First-principles data

Calculations on monoclinic TiTaSi3C5 (space group Cm) with SevenNet-l3i5 (machine-learned potential) yield an average volume per atom of 11.6 Å³/atom. With r²SCAN, we obtain for rhombohedral ordered ScAs0.5Sb0.5 (space group R-3m) a lattice parameter along the a axis of 3.997 angstrom, a length of lattice vector c of 19.91 angstrom, a mass density of 5.184 g/cm3, a ⟨dNN⟩ of 2.804 angstrom, a minimum first-shell distance around Sb of 2.924 angstrom and a d_max from Sb to its first coordination shell of 2.924 angstrom. Calculations on rhombohedral Sn4CuNi2 (space group R-3m) with OFR2 yield a DOS near EF (about ±0.2 eV) of 0.357 states/eV per atom. Calculations on rhombohedral Pt12LaB6 (space group R-3m) with HSE yield a calculated VBM–CBM gap of 0.00 eV. With MACE-MPA-0 (machine-learned potential), we obtain for Fe2Pd5 (space group Immm) an isotropic shear modulus μ (Hill approximation) of 59.65 GPa, a VRH Young's modulus of 159.8 GPa, a Hill-averaged Poisson ratio of 0.339, a longitudinal sound velocity vl (polycrystalline) of 4.854 km/s, a S-wave velocity of the polycrystalline material of 2.395 km/s and a θD from the mean sound velocity of 326.9 K. Calculations on tetragonal Pd9Fe2Hf (space group P4/mmm) (+2% (110) biaxial strain, out-of-plane dimension fixed) with r²SCAN yield a magnetic moment of 0.75 μB per atom. With SG4, we obtain for rhombohedral VHf3C3N (space group R3m) a DOS near EF (about ±0.2 eV) of 0.230 states/eV per atom. With SevenNet-0+D3(BJ) (machine-learned potential), we obtain for trigonal Ga8TeSe4S3 (space group P3m1) (P = 1 GPa) an average volume per atom of 23.2 Å³/atom. Calculations on hexagonal HfO (space group P-62m) with r²SCAN yield a DOS near EF (about ±0.2 eV) of 0.022 states/eV per atom. Calculations on tetragonal AgRu9Fe2 (space group P4/mmm) with rMS-RPBEl yield a magnetic moment of 0.07 μB per atom. With GW (G₀W₀@PBE), we obtain for trigonal AlGaPAs (space group P3m1) (biaxially strained by -1.5% in the (0001) plane) a calculated Eg^dir of 1.916 eV. Calculations on 21R-SiC (space group R3m) (at 4 GPa) with r²SCAN yield a (V − V0)/V0 of -1.687 %. With GGA-PBEsol, we obtain for SrCaLa2Ag2S6 (space group Pm) an average electron effective mass of 0.48 mₑ. With GGA-PBEsol, we obtain for trigonal VTiCSi (space group P-3m1) a stiffness matrix element C33 of 359.7 GPa, a stiffness matrix element C44 of 182.0 GPa, a Hill-averaged Poisson ratio of 0.218, a longitudinal sound velocity vl (polycrystalline) of 8.812 km/s, a S-wave velocity of the polycrystalline material of 5.292 km/s and a θD from the mean sound velocity of 765.9 K. With GGA-PBEsol, we obtain for NbGeC2 (space group P3m1) (+2% biaxial strain in the (0001) plane, other dimensions held) a DOS near EF (about ±0.4 eV) of 0.332 states/eV per atom, a strain energy of 13.06 meV per atom and a mean biaxial stress (tension positive) of 7.949 GPa. With GGA-PBEsol, we obtain for orthorhombic AlHf7C2N2 (space group Pmm2) (biaxially strained by -1.5% in the (001) plane) a DOS near EF (about ±0.4 eV) of 0.474 states/eV per atom, a strain energy of 9.387 meV per atom and a mean biaxial stress (tension positive) of -6.814 GPa.